Calculated properties

With HSE06, we obtain for Mg2Hf2SbAs (space group Cmcm) (biaxial ε∥ = -0.5%, (001) plane) a density of electronic states g(E) within roughly 0.4 eV on either side of the Fermi level of 0.363 states/eV per atom, an elastic strain energy of 0.755 meV/atom and an average of the two in-plane principal stresses (tension taken as positive) of -1.107 GPa. With PBEsol, we obtain for UCu2Ge2 (space group I4/mmm) a ΔHf of -0.16 eV/atom. Calculations on Ta7Pd6 (space group R-3m) with HSE06 yield a ΔHf of -0.26 eV/atom. With PET-OMat-S (machine-learned potential), we obtain for RbMgCrI6 (space group P312) a ΔHf of -0.99 eV/atom. With PBEsol, we obtain for FrCrS2 (space group R-3m) an incompressibility of 59 GPa. Calculations on NaPtO6I (space group P312) with TM (remark: doubtful) yield an electron effective mass of 0.79 m0. With r2SCAN, we obtain for MnFePtNi (space group Imm2) (remark: doubtful: it relaxed to a cell whose proportions differ from the given one's by over 8%) a ΔHf of -0.25 eV/atom. Calculations on RbCl (space group R3m) with LDA yield an electron effective mass of 0.42 m0. In experiments on RbCl (Fm-3m), the electron mass is 1.038 m_e (polaron mass, cyclotron resonance). With HSE06, we obtain for NpCo2Si2 (space group I4/mmm) (remark: not the ground state) a magnetic moment of 0.70 μ_B/atom. Calculations on BaMoW2Se3 (space group P21/m) with PBEsol yield a mean atomic volume of 21.8 Å³/atom. With HSE06, we obtain for NpPt (space group Cmcm) (+3% biaxial strain parallel to (001), zero out-of-plane strain) (remark: doubtful: the cell isn't fully relaxed) a computed band-gap energy of 0.00 eV. With r²SCAN0, we obtain for TiSn2Pt2Se10 (space group P3m1) (remark: doubtful) a computed band-gap energy of 0.83 eV. Calculations on Nb4Ru4CN3 (space group Amm2) with HSE06 yield a computed band-gap energy of 0.00 eV. With LDA, we obtain for ordered WSe1.6Te0.4 (space group P3m1) (remark: doubtful: it includes the strain energy of another functional's geometry) a ΔHf of -0.19 eV/atom. With LDA+SOC, we obtain for Y2Se3 (space group P-3m1) a computed lowest direct bandgap of 1.379 eV. With HSE06, we obtain for Pd7Cd (space group Fm-3m) (-1.2% biaxial strain in the (110) plane) a mean atomic volume of 15.2 Å³/atom.